Task: estimate the ωB97M-V/C-PCM//B3LYP-D4 result for the breaking of the Al-Sb bond in a cluster model of AlSb, Al(OH)₂(H₂O)-SbH₂, on reaction with H₃PO₄ in the aqueous phase (3 additional explicit H₂O, etchant at 1 mol L⁻¹, path starting with binding of the new group at the metal center) (remark: this method missed its lab check; the change with temperature is unreliable; the metal has fewer neighbors than in many solids, so may react far more easily than its film; the metal may hold too few waters; ωB97M-V's barriers on metals are below measured ones).
Answer: log10 k (Eyring, per bond, k in s⁻¹, 80 °C, 1 M etchant) 8.1